Simulation summary

When interstitial N in a stack of orthorhombic Hf0.5Zr0.5O2 between TiN(111) electrodes with 5.6 more O per nm² (N = 6.3×10¹³ cm⁻², 1.5 Å from the electrode's outermost plane at interface 1) is calculated with r²SCAN (remark: one site in one model; the defect moves or rebonds away from this site), the number of electrons the electrode gains from the defect, from Bader analysis is -0.38, the shortest bond length of the N atom, to Ti is 2.07 Å and the nitrogen Bader charge is -1.83 e.